DFT results

Mg2HfGeO6 (R3) (R3 order with 100% unlike pairs) was studied in SCAN (remark: doubtful: it includes the strain energy of another functional's geometry), where its configurational energy relative to the ordered R3 structure containing 46% unlike pairs equals -2.041 meV per atom.
Within PET-OMAD-S (machine-learned potential), Al3N2As (I-4m2) is found to have a Voigt–Reuss–Hill shear modulus of 53.49 GPa, a Hill-averaged Young's modulus of 141.9 GPa, an elastic stiffness coefficient c11 of 178.7 GPa, an elastic stiffness coefficient c12 of 111.5 GPa, an elastic stiffness coefficient c13 of 116.5 GPa and an elastic stiffness coefficient c33 of 177.5 GPa.